First-principles data

Task: estimate the r2SCAN+rVV10 result for Zr(NEtMe)4 adsorbed on Ge(100)-(2×1), with one H on each dimer atom (coverage 0.39 per nm², intact).
Answer: shortest non-bonded adsorbate Zr to surface H distance 3.24 Å and largest change in zirconium-nitrogen bond length on adsorption 0.013 Å